DFT results

* 9R-ZnS [R3m]: DFT-r2SCAN calculated Eg^dir 2.752 eV [measured: ZnS (zincblende, F-43m): band gap = 3.66 eV (300 K, direct)]
* Mg6STeSe4 [C2/m]: revTPSS calculated Eg^dir 1.868 eV
* C4H16Cl6N2Pt [Immm], at 4 GPa: r²SCANh calculated Eg^dir 3.174 eV
* C12H10Cl2HgN2O4 [P-1]: r²SCANh calculated Eg^dir 3.511 eV